Crystal; System; Theory; Remark; Stable charge with the Fermi level at the VBM of amorphous In3GaZn2O8 [e]; Stable charge with the Fermi level at the CBM of amorphous In3GaZn2O8 [e]
an O vacancy near the interface of amorphous HfO2 on amorphous In3GaZn2O8; 1.7 Å into the amorphous In3GaZn2O8 from interface 1, at a site bonded to 1 Ga + 2 In + 1 Zn; TASK; "one site in one model; shallow levels aren't counted; a nearby site is lower; a lower state of another sort isn't counted; a lower structure may be missing"; 2; 0.00